LDA run on MgGeO2 (P4mm, No. 99), 1.5 GPa finished: electron effective mass m* = 0.82 mₑ
PBEsol+D3 run on ordered Ga1.5Al0.5O3 (Cm, No. 8) finished: electron effective mass m* = 0.25 mₑ
revPBE run on ordered In0.2Ga0.4Al0.4As (I-4m2, No. 119) finished: electron effective mass m* = 0.03 mₑ
GLLB-SC run on chalcopyrite-type NaPN2, -1.6% (001) biaxial strain finished: electron effective mass m* = 0.82 mₑ